Relaxed structures from a DFT study of Ge on Pd's site at the 1/2⟨110⟩ edge dislocation in Pd (Fm-3m)

They can include metastable forms and reference structures, such as a clean host or a free molecule. Learned potentials proposed many of the starting structures, and made any amorphous part.

The defect in the dipole's cell (GePd743), relaxed in PBEsol with the first 502 atoms held:
744
Lattice="42.7653 0 0 0.0709 26.8455 2.3746 0 0 9.4982" pbc="T T T"
Pd 19.952 1.072 0.744
Pd 17.099 1.223 0.717
Pd 42.672 1.163 0.729
Pd 2.759 1.301 0.702
Pd 5.615 1.403 0.681
Pd 8.49 1.445 0.675
Pd 11.375 1.429 0.677
Pd 14.242 1.353 0.69
Pd 28.56 7.422 0.691
Pd 31.296 7.415 0.692
Pd 34.032 7.45 0.688
Pd 25.825 7.469 0.686
Pd 36.768 7.527 0.678
Pd 23.094 7.56 0.677
Pd 17.703 7.836 0.699
Pd 2.09 7.926 0.721
Pd 25.638 0.809 0.789
Pd 22.799 0.926 0.769
Pd 15.075 7.994 0.783
Pd 4.701 8.055 0.832
Pd 12.482 8.064 0.921
Pd 9.889 8.043 1.013
Pd 7.291 8.064 0.969
Pd 1.243 3.424 1.444
Pd 15.761 3.484 1.424
Pd 4.111 3.552 1.403
Pd 7.01 3.616 1.367
Pd 9.948 3.619 1.358
Pd 12.875 3.589 1.381
Pd 29.904 2.946 1.537
Pd 27.099 2.981 1.532
Pd 32.707 2.965 1.535
Pd 35.514 3.035 1.523
Pd 24.288 3.066 1.517
Pd 38.33 3.146 1.502
Pd 21.464 3.19 1.493
Pd 18.623 3.336 1.463
Pd 41.16 3.28 1.475
Pd 27.237 9.691 1.487
Pd 24.538 9.759 1.493
Pd 21.853 9.876 1.502
Pd 19.187 10.027 1.525
Pd 40.721 9.968 1.505
Pd 0.616 10.122 1.538
Pd 16.535 10.191 1.566
Pd 3.267 10.27 1.586
Pd 5.924 10.349 1.65
Pd 13.882 10.313 1.624
Pd 22.004 16.691 1.582
Pd 19.348 16.853 1.617
Pd 16.674 16.993 1.633
Pd 3.171 17.056 1.639
Pd 5.872 17.128 1.643
Pd 11.281 17.143 1.644
Pd 13.982 17.092 1.639
Pd 8.577 17.154 1.645
Pd 11.226 10.348 1.686
Pd 8.577 10.352 1.699
Pd 8.475 5.786 1.98
Pd 11.438 5.781 2
Pd 14.426 5.729 2.107
Pd 5.493 5.775 2.059
Pd 39.642 5.413 2.242
Pd 20.17 5.457 2.229
Pd 42.453 5.544 2.21
Pd 17.334 5.599 2.187
Pd 2.546 5.68 2.16
Pd 25.754 5.236 2.28
Pd 28.529 5.183 2.29
Pd 31.3 5.176 2.292
Pd 34.073 5.216 2.284
Pd 22.97 5.331 2.259
Pd 36.852 5.298 2.267
Pd 23.247 12.076 2.317
Pd 20.579 12.222 2.337
Pd 4.317 26.004 2.342
Pd 12.827 26.043 2.337
Pd 7.152 26.075 2.332
Pd 9.99 26.089 2.332
Pd 17.918 12.384 2.362
Pd 1.894 12.47 2.375
Pd 15.253 12.525 2.39
Pd 4.564 12.58 2.404
Pd 7.238 12.622 2.434
Pd 9.909 12.623 2.443
Pd 12.581 12.602 2.422
Pd 20.831 19.043 2.447
Pd 4.473 19.346 2.444
Pd 15.414 19.299 2.449
Pd 7.209 19.397 2.438
Pd 9.945 19.406 2.438
Pd 12.681 19.374 2.441
Pd 24.215 25.512 2.43
Pd 21.361 25.654 2.402
Pd 18.509 25.806 2.376
Pd 1.48 25.888 2.362
Pd 15.665 25.943 2.352
Pd 18.136 19.185 2.457
Pd 9.933 1.444 3.05
Pd 21.734 7.62 3.048
Pd 38.132 7.58 3.047
Pd 40.849 7.706 3.042
Pd 21.376 0.997 3.132
Pd 18.526 1.148 3.105
Pd 41.248 1.09 3.115
Pd 1.333 1.235 3.09
Pd 15.671 1.293 3.078
Pd 4.186 1.359 3.065
Pd 7.05 1.432 3.051
Pd 12.811 1.399 3.056
Pd 27.192 7.44 3.064
Pd 29.928 7.414 3.066
Pd 32.664 7.428 3.065
Pd 24.458 7.51 3.056
Pd 35.4 7.484 3.058
Pd 0.767 7.849 3.065
Pd 19.036 7.759 3.056
Pd 16.382 7.917 3.107
Pd 3.401 8 3.143
Pd 21.947 14.417 3.14
Pd 27.057 0.769 3.169
Pd 24.219 0.863 3.154
Pd 13.777 8.047 3.224
Pd 19.286 14.579 3.166
Pd 16.62 14.729 3.186
Pd 3.207 14.797 3.197
Pd 13.942 14.833 3.203
Pd 5.89 14.87 3.212
Pd 8.575 14.893 3.223
Pd 11.259 14.882 3.219
Pd 3.027 21.535 3.233
Pd 16.91 21.475 3.249
Pd 5.805 21.612 3.218
Pd 8.577 21.646 3.212
Pd 11.348 21.633 3.215
Pd 14.124 21.575 3.226
Pd 5.997 8.076 3.279
Pd 22.554 21.204 3.323
Pd 19.713 21.346 3.279
Pd 8.589 8.047 3.383
Pd 11.187 8.053 3.356
Pd 8.476 3.621 3.733
Pd 11.417 3.611 3.74
Pd 17.194 3.412 3.819
Pd 42.581 3.352 3.835
Pd 2.674 3.493 3.799
Pd 14.322 3.546 3.776
Pd 5.555 3.595 3.758
Pd 31.305 2.949 3.912
Pd 25.695 3.018 3.901
Pd 28.502 2.957 3.91
Pd 34.11 2.994 3.905
Pd 22.878 3.124 3.88
Pd 36.921 3.086 3.888
Pd 39.743 3.211 3.863
Pd 20.046 3.261 3.853
Pd 25.887 9.719 3.865
Pd 23.193 9.812 3.871
Pd 20.518 9.949 3.886
Pd 42.053 10.044 3.894
Pd 17.86 10.109 3.918
Pd 1.941 10.2 3.935
Pd 4.595 10.321 3.991
Pd 12.553 10.34 4.032
Pd 15.209 10.262 3.968
Pd 20.678 16.774 3.976
Pd 18.014 16.927 4.001
Pd 15.33 17.049 4.011
Pd 4.52 17.098 4.015
Pd 7.224 17.146 4.019
Pd 12.632 17.124 4.016
Pd 9.929 17.153 4.02
Pd 21.264 23.466 4.046
Pd 18.42 23.614 4.015
Pd 1.553 23.69 3.998
Pd 15.594 23.741 3.99
Pd 4.367 23.796 3.978
Pd 12.782 23.831 3.973
Pd 7.174 23.86 3.968
Pd 9.977 23.872 3.967
Pd 9.901 10.349 4.076
Pd 7.252 10.355 4.055
Pd 6.989 5.788 4.382
Pd 9.954 5.783 4.352
Pd 12.933 5.767 4.423
Pd 4.006 5.738 4.491
Pd 15.892 5.67 4.529
Pd 24.363 5.279 4.645
Pd 21.572 5.391 4.62
Pd 38.245 5.352 4.63
Pd 18.758 5.527 4.585
Pd 41.043 5.477 4.601
Pd 1.108 5.613 4.563
Pd 27.142 5.204 4.661
Pd 29.914 5.174 4.666
Pd 32.686 5.19 4.664
Pd 35.461 5.252 4.652
Pd 24.585 12.019 4.683
Pd 21.912 12.145 4.7
Pd 19.249 12.303 4.723
Pd 0.562 12.397 4.736
Pd 42.824 25.82 4.747
Pd 17.086 25.878 4.738
Pd 2.899 25.951 4.726
Pd 5.735 26.046 4.71
Pd 14.246 25.999 4.718
Pd 8.571 26.089 4.706
Pd 11.409 26.073 4.708
Pd 3.228 12.533 4.763
Pd 16.587 12.46 4.75
Pd 5.901 12.609 4.794
Pd 8.574 12.625 4.817
Pd 11.244 12.617 4.81
Pd 13.917 12.572 4.78
Pd 22.162 18.965 4.8
Pd 19.489 19.117 4.83
Pd 16.778 19.246 4.829
Pd 3.105 19.305 4.824
Pd 14.048 19.342 4.819
Pd 5.841 19.377 4.815
Pd 8.577 19.406 4.812
Pd 11.313 19.395 4.813
Pd 22.787 25.58 4.791
Pd 19.934 25.73 4.764
Pd 5.615 1.403 5.43
Pd 8.49 1.445 5.424
Pd 11.375 1.429 5.426
Pd 14.242 1.353 5.44
Pd 28.56 7.422 5.44
Pd 31.296 7.415 5.441
Pd 34.032 7.45 5.437
Pd 25.825 7.469 5.435
Pd 36.768 7.527 5.427
Pd 23.094 7.56 5.426
Pd 39.493 7.641 5.417
Pd 20.381 7.686 5.423
Pd 17.703 7.836 5.448
Pd 42.196 7.776 5.423
Pd 25.638 0.809 5.538
Pd 22.799 0.926 5.518
Pd 19.952 1.072 5.493
Pd 17.099 1.223 5.466
Pd 42.672 1.163 5.478
Pd 2.759 1.301 5.452
Pd 2.09 7.926 5.47
Pd 15.075 7.994 5.532
Pd 23.279 14.343 5.501
Pd 20.617 14.498 5.528
Pd 4.701 8.055 5.581
Pd 1.869 14.739 5.564
Pd 17.954 14.658 5.551
Pd 4.548 14.841 5.579
Pd 15.282 14.788 5.569
Pd 7.233 14.886 5.593
Pd 9.917 14.891 5.597
Pd 12.601 14.864 5.586
Pd 18.308 21.413 5.638
Pd 15.515 21.529 5.611
Pd 4.417 21.579 5.599
Pd 7.191 21.635 5.588
Pd 9.963 21.645 5.587
Pd 12.735 21.609 5.594
Pd 7.291 8.064 5.718
Pd 12.482 8.064 5.67
Pd 21.126 21.276 5.673
Pd 9.889 8.043 5.763
Pd 7.01 3.616 6.116
Pd 9.948 3.619 6.107
Pd 12.875 3.589 6.13
Pd 21.464 3.19 6.242
Pd 18.623 3.336 6.212
Pd 41.16 3.28 6.225
Pd 1.243 3.424 6.193
Pd 15.761 3.484 6.173
Pd 4.111 3.552 6.153
Pd 27.237 9.691 6.236
Pd 24.538 9.759 6.242
Pd 29.904 2.946 6.286
Pd 27.099 2.981 6.281
Pd 32.707 2.965 6.284
Pd 35.514 3.035 6.272
Pd 24.288 3.066 6.266
Pd 38.33 3.146 6.251
Pd 21.853 9.876 6.251
Pd 19.187 10.027 6.274
Pd 40.721 9.968 6.254
Pd 0.616 10.122 6.287
Pd 16.535 10.191 6.316
Pd 3.267 10.27 6.336
Pd 22.004 16.691 6.331
Pd 5.771 23.834 6.346
Pd 8.575 23.873 6.341
Pd 11.379 23.858 6.343
Pd 5.924 10.349 6.399
Pd 11.226 10.348 6.435
Pd 13.882 10.313 6.373
Pd 8.577 10.352 6.448
Pd 19.348 16.853 6.366
Pd 16.674 16.993 6.382
Pd 3.171 17.056 6.388
Pd 5.872 17.128 6.392
Pd 11.281 17.143 6.393
Pd 13.982 17.092 6.388
Pd 8.577 17.154 6.395
Pd 22.693 23.391 6.439
Pd 19.839 23.541 6.404
Pd 2.961 23.748 6.362
Pd 17.005 23.681 6.376
Pd 14.187 23.792 6.355
Pd 8.475 5.786 6.729
Pd 11.438 5.781 6.749
Pd 5.493 5.775 6.808
Pd 17.334 5.599 6.937
Pd 2.546 5.68 6.909
Pd 14.426 5.729 6.856
Pd 25.754 5.236 7.029
Pd 28.529 5.183 7.039
Pd 31.3 5.176 7.041
Pd 34.073 5.216 7.034
Pd 22.97 5.331 7.008
Pd 36.852 5.298 7.016
Pd 39.642 5.413 6.991
Pd 20.17 5.457 6.978
Pd 42.453 5.544 6.959
Pd 23.247 12.076 7.066
Pd 20.579 12.222 7.086
Pd 17.918 12.384 7.111
Pd 1.894 12.47 7.124
Pd 15.253 12.525 7.139
Pd 18.509 25.806 7.125
Pd 1.48 25.888 7.111
Pd 15.665 25.943 7.102
Pd 4.317 26.004 7.091
Pd 12.827 26.043 7.086
Pd 7.152 26.075 7.082
Pd 9.99 26.089 7.081
Pd 4.564 12.58 7.153
Pd 7.238 12.622 7.183
Pd 9.909 12.623 7.192
Pd 12.581 12.602 7.171
Pd 20.831 19.043 7.196
Pd 18.136 19.185 7.206
Pd 4.473 19.346 7.193
Pd 15.414 19.299 7.198
Pd 7.209 19.397 7.187
Pd 9.945 19.406 7.187
Pd 12.681 19.374 7.19
Pd 24.215 25.512 7.179
Pd 21.361 25.654 7.152
Pd 1.333 1.235 7.839
Pd 15.671 1.293 7.827
Pd 4.186 1.359 7.814
Pd 7.05 1.432 7.799
Pd 9.933 1.444 7.799
Pd 12.811 1.399 7.805
Pd 27.192 7.44 7.813
Pd 29.928 7.414 7.815
Pd 32.664 7.428 7.814
Pd 24.458 7.51 7.805
Pd 35.4 7.484 7.807
Pd 21.734 7.62 7.797
Pd 38.132 7.58 7.796
Pd 40.849 7.706 7.791
Pd 0.767 7.849 7.814
Pd 19.036 7.759 7.804
Pd 27.057 0.769 7.918
Pd 24.219 0.863 7.903
Pd 21.376 0.997 7.88
Pd 18.526 1.148 7.854
Pd 41.248 1.09 7.864
Pd 16.382 7.917 7.856
Pd 3.401 8 7.892
Pd 21.947 14.417 7.889
Pd 19.286 14.579 7.915
Pd 16.62 14.729 7.935
Pd 3.207 14.797 7.946
Pd 13.777 8.047 7.973
Pd 5.997 8.076 8.028
Pd 13.942 14.833 7.953
Pd 5.89 14.87 7.961
Pd 8.575 14.893 7.972
Pd 11.259 14.883 7.968
Pd 19.713 21.346 8.029
Pd 3.027 21.535 7.982
Pd 16.91 21.475 7.998
Pd 5.805 21.612 7.967
Pd 8.577 21.646 7.961
Pd 11.348 21.633 7.964
Pd 14.124 21.575 7.975
Pd 8.589 8.047 8.132
Pd 11.187 8.053 8.105
Pd 22.554 21.204 8.073
Pd 2.674 3.493 8.548
Pd 14.322 3.546 8.525
Pd 5.555 3.595 8.507
Pd 8.476 3.621 8.482
Pd 11.417 3.611 8.489
Pd 22.878 3.124 8.629
Pd 36.921 3.086 8.637
Pd 39.743 3.211 8.612
Pd 20.046 3.261 8.602
Pd 17.194 3.412 8.568
Pd 42.581 3.352 8.584
Pd 25.887 9.719 8.614
Pd 23.193 9.812 8.62
Pd 20.518 9.949 8.635
Pd 42.053 10.044 8.642
Pd 31.305 2.949 8.66
Pd 25.695 3.018 8.65
Pd 28.502 2.957 8.659
Pd 34.11 2.994 8.654
Pd 17.86 10.109 8.667
Pd 1.941 10.2 8.684
Pd 4.595 10.321 8.74
Pd 15.209 10.262 8.717
Pd 20.678 16.774 8.725
Pd 18.014 16.927 8.75
Pd 1.553 23.69 8.748
Pd 15.594 23.741 8.739
Pd 4.367 23.796 8.727
Pd 12.782 23.831 8.722
Pd 7.174 23.86 8.717
Pd 9.977 23.872 8.716
Pd 9.901 10.349 8.825
Pd 12.553 10.34 8.781
Pd 7.252 10.355 8.804
Pd 15.33 17.049 8.76
Pd 4.52 17.098 8.764
Pd 7.224 17.146 8.768
Pd 12.632 17.124 8.765
Pd 9.929 17.153 8.769
Pd 21.264 23.466 8.795
Pd 18.42 23.614 8.764
Pd 6.989 5.788 9.131
Pd 9.954 5.783 9.101
Pd 4.006 5.738 9.24
Pd 12.933 5.767 9.172
Pd 18.758 5.527 9.334
Pd 1.108 5.613 9.312
Pd 15.892 5.67 9.278
Pd 27.142 5.204 9.41
Pd 29.914 5.174 9.415
Pd 32.686 5.19 9.413
Pd 24.363 5.279 9.394
Pd 35.461 5.252 9.401
Pd 21.572 5.391 9.368
Pd 38.245 5.352 9.379
Pd 41.043 5.477 9.35
Pd 24.585 12.02 9.431
Pd 21.912 12.145 9.449
Pd 19.249 12.303 9.472
Pd 0.562 12.397 9.485
Pd 3.228 12.533 9.512
Pd 16.587 12.46 9.499
Pd 5.901 12.609 9.543
Pd 13.917 12.572 9.529
Pd 22.162 18.965 9.549
Pd 22.787 25.58 9.54
Pd 19.934 25.73 9.513
Pd 42.824 25.82 9.496
Pd 17.086 25.878 9.487
Pd 2.899 25.951 9.474
Pd 5.735 26.046 9.459
Pd 14.246 25.999 9.467
Pd 8.571 26.089 9.455
Pd 11.409 26.073 9.457
Pd 8.574 12.625 9.566
Pd 11.244 12.617 9.559
Pd 19.489 19.117 9.579
Pd 16.778 19.246 9.578
Pd 3.105 19.305 9.573
Pd 14.048 19.342 9.568
Pd 5.841 19.377 9.564
Pd 8.577 19.406 9.561
Pd 11.313 19.395 9.562
Pd 39.493 7.641 10.166
Pd 20.381 7.686 10.172
Pd 42.196 7.776 10.172
Pd 23.279 14.343 10.25
Pd 20.617 14.498 10.277
Pd 1.869 14.739 10.313
Pd 17.954 14.658 10.3
Pd 4.548 14.841 10.328
Pd 15.282 14.788 10.318
Pd 7.233 14.886 10.342
Pd 9.917 14.891 10.346
Pd 12.601 14.864 10.335
Pd 4.417 21.579 10.348
Pd 7.191 21.635 10.337
Pd 9.963 21.645 10.336
Pd 12.735 21.609 10.343
Pd 21.126 21.276 10.422
Pd 18.308 21.413 10.386
Pd 15.515 21.529 10.36
Pd 2.961 23.748 11.111
Pd 17.005 23.681 11.125
Pd 5.771 23.834 11.095
Pd 14.187 23.792 11.104
Pd 8.575 23.873 11.09
Pd 11.379 23.858 11.092
Pd 22.693 23.391 11.188
Pd 19.839 23.541 11.153
Pd 28.479 0.742 0.794
Pd 31.318 0.729 0.792
Pd 34.149 0.777 0.787
Pd 36.982 0.882 0.771
Pd 39.826 1.02 0.751
Pd 29.942 9.667 1.485
Pd 32.647 9.68 1.488
Pd 35.349 9.732 1.492
Pd 38.044 9.832 1.494
Pd 24.657 16.545 1.529
Pd 27.317 16.479 1.463
Pd 32.625 16.497 1.46
Pd 35.262 16.522 1.539
Pd 37.91 16.655 1.595
Pd 40.569 16.801 1.626
Pd 0.479 16.939 1.638
Pd 28.695 18.769 2.127
Pd 31.343 18.796 2.089
Ge 33.847 18.717 2.228
Pd 28.609 11.936 2.284
Pd 31.293 11.933 2.285
Pd 25.925 11.978 2.299
Pd 33.978 11.962 2.3
Pd 36.662 12.037 2.314
Pd 39.334 12.169 2.327
Pd 41.996 12.321 2.349
Pd 26.088 18.768 2.26
Pd 23.482 18.885 2.387
Pd 36.348 18.863 2.412
Pd 27.081 25.413 2.444
Pd 29.964 25.372 2.442
Pd 32.843 25.379 2.441
Pd 35.696 25.464 2.424
Pd 38.556 25.606 2.404
Pd 41.403 25.748 2.383
Pd 39.064 18.993 2.454
Pd 41.78 19.129 2.467
Pd 1.739 19.252 2.456
Pd 38.402 0.947 3.134
Pd 27.286 14.215 3.077
Pd 29.957 14.199 3.06
Pd 32.628 14.209 3.077
Pd 35.304 14.25 3.114
Pd 24.613 14.283 3.11
Pd 37.974 14.367 3.14
Pd 29.899 0.729 3.167
Pd 32.735 0.747 3.166
Pd 35.565 0.825 3.154
Pd 40.634 14.521 3.165
Pd 0.533 14.671 3.184
Pd 37.363 21.154 3.327
Pd 40.201 21.289 3.286
Pd 0.24 21.42 3.258
Pd 34.405 20.937 3.388
Pd 25.468 21.081 3.401
Pd 28.454 21.041 3.494
Pd 31.394 21.053 3.515
Pd 28.639 16.473 3.808
Pd 31.284 16.473 3.807
Pd 28.589 9.674 3.86
Pd 31.294 9.669 3.86
Pd 33.998 9.699 3.864
Pd 36.699 9.775 3.866
Pd 39.385 9.897 3.871
Pd 25.983 16.5 3.87
Pd 33.943 16.482 3.866
Pd 23.329 16.612 3.932
Pd 36.605 16.555 3.942
Pd 39.25 16.72 3.985
Pd 41.91 16.87 4.009
Pd 1.824 17.002 4.014
Pd 38.648 23.414 4.048
Pd 41.492 23.556 4.023
Pd 27.015 23.225 4.119
Pd 29.943 23.209 4.134
Pd 32.906 23.181 4.11
Pd 24.128 23.321 4.084
Pd 35.771 23.25 4.064
Pd 29.995 18.783 4.455
Pd 32.619 18.775 4.461
Pd 27.388 18.758 4.555
Pd 29.951 11.929 4.657
Pd 32.636 11.938 4.665
Pd 27.267 11.951 4.665
Pd 35.321 11.984 4.681
Pd 38 12.095 4.694
Pd 40.666 12.244 4.713
Pd 24.79 18.812 4.704
Pd 35.182 18.73 4.753
Pd 37.773 18.912 4.807
Pd 40.434 19.061 4.838
Pd 0.377 19.193 4.838
Pd 28.517 25.388 4.82
Pd 31.41 25.371 4.815
Pd 34.275 25.414 4.808
Pd 25.646 25.456 4.814
Pd 37.122 25.529 4.785
Pd 39.978 25.675 4.767
Pd 28.621 14.201 5.439
Pd 31.292 14.196 5.439
Pd 28.479 0.741 5.543
Pd 31.317 0.73 5.542
Pd 34.149 0.781 5.537
Pd 36.984 0.885 5.52
Pd 39.824 1.018 5.499
Pd 25.948 14.239 5.468
Pd 33.966 14.209 5.471
Pd 36.641 14.291 5.504
Pd 39.302 14.444 5.529
Pd 41.964 14.599 5.551
Pd 41.608 21.357 5.646
Pd 1.636 21.481 5.619
Pd 23.999 21.134 5.73
Pd 35.903 21.08 5.728
Pd 38.79 21.223 5.678
Pd 26.961 21.047 5.83
Pd 29.929 21.039 5.887
Pd 32.908 21.026 5.855
Pd 29.941 9.665 6.233
Pd 32.646 9.676 6.236
Pd 35.35 9.728 6.24
Pd 38.044 9.831 6.243
Pd 27.309 16.477 6.21
Pd 29.958 16.47 6.17
Pd 32.611 16.469 6.196
Pd 24.654 16.545 6.277
Pd 35.272 16.488 6.287
Pd 37.918 16.643 6.343
Pd 40.572 16.8 6.376
Pd 0.479 16.94 6.389
Pd 37.211 23.339 6.427
Pd 40.071 23.486 6.408
Pd 0.142 23.625 6.384
Pd 28.473 23.208 6.505
Pd 31.424 23.194 6.499
Pd 34.344 23.225 6.47
Pd 25.568 23.263 6.478
Pd 31.268 18.774 6.82
Pd 28.671 18.768 6.869
Pd 28.608 11.934 7.033
Pd 31.293 11.925 7.033
Pd 25.925 11.978 7.048
Pd 33.98 11.95 7.049
Pd 33.853 18.737 6.99
Pd 26.083 18.766 7.008
Pd 36.662 12.033 7.064
Pd 39.333 12.169 7.077
Pd 41.996 12.322 7.099
Pd 23.48 18.884 7.135
Pd 38.55 25.602 7.149
Pd 41.402 25.747 7.131
Pd 36.447 18.837 7.17
Pd 39.089 18.994 7.212
Pd 41.781 19.131 7.219
Pd 1.739 19.252 7.206
Pd 27.078 25.414 7.195
Pd 29.962 25.372 7.191
Pd 32.843 25.387 7.19
Pd 35.7 25.473 7.174
Pd 27.285 14.213 7.827
Pd 29.956 14.19 7.809
Pd 32.629 14.193 7.825
Pd 29.899 0.727 7.917
Pd 32.733 0.746 7.916
Pd 35.564 0.826 7.905
Pd 38.404 0.95 7.885
Pd 35.304 14.243 7.866
Pd 24.613 14.283 7.86
Pd 37.97 14.371 7.892
Pd 40.63 14.525 7.916
Pd 0.531 14.672 7.934
Pd 40.206 21.295 8.036
Pd 0.242 21.422 8.007
Pd 34.444 21.047 8.145
Pd 37.369 21.162 8.068
Pd 28.455 21.036 8.246
Pd 25.471 21.079 8.153
Pd 31.423 21.025 8.251
Pd 31.28 16.453 8.544
Pd 28.589 9.673 8.609
Pd 31.294 9.666 8.609
Pd 33.999 9.698 8.614
Pd 36.699 9.775 8.616
Pd 39.385 9.898 8.621
Pd 25.982 16.499 8.62
Pd 28.636 16.469 8.559
Pd 33.937 16.468 8.608
Pd 23.329 16.611 8.681
Pd 36.585 16.576 8.697
Pd 39.234 16.728 8.739
Pd 41.901 16.873 8.76
Pd 1.821 17.003 8.763
Pd 24.128 23.321 8.833
Pd 35.787 23.287 8.826
Pd 38.649 23.419 8.794
Pd 41.493 23.559 8.771
Pd 27.018 23.224 8.87
Pd 29.952 23.196 8.877
Pd 32.895 23.187 8.866
Pd 32.531 18.726 9.233
Pd 29.958 18.774 9.217
Pd 27.373 18.756 9.313
Pd 29.951 11.925 9.405
Pd 32.636 11.937 9.416
Pd 27.267 11.951 9.414
Pd 35.321 11.989 9.433
Pd 37.999 12.097 9.444
Pd 40.665 12.245 9.462
Pd 24.784 18.812 9.455
Pd 35.083 18.795 9.51
Pd 37.129 25.539 9.538
Pd 39.979 25.677 9.516
Pd 37.73 18.926 9.573
Pd 40.42 19.066 9.595
Pd 0.372 19.194 9.588
Pd 28.519 25.385 9.568
Pd 31.407 25.367 9.565
Pd 34.27 25.418 9.561
Pd 25.646 25.455 9.564
Pd 25.95 14.24 10.218
Pd 28.624 14.202 10.189
Pd 31.293 14.197 10.189
Pd 33.964 14.225 10.221
Pd 36.639 14.303 10.253
Pd 39.301 14.448 10.278
Pd 41.964 14.599 10.3
Pd 38.793 21.23 10.427
Pd 41.608 21.358 10.395
Pd 1.636 21.48 10.368
Pd 23.999 21.135 10.479
Pd 35.941 21.123 10.463
Pd 26.966 21.049 10.582
Pd 29.942 21.035 10.629
Pd 32.942 20.967 10.588
Pd 29.974 16.479 10.922
Pd 0.143 23.625 11.134
Pd 31.436 23.182 11.246
Pd 34.336 23.202 11.222
Pd 25.569 23.264 11.227
Pd 37.227 23.354 11.188
Pd 40.077 23.489 11.159
Pd 28.483 23.206 11.252
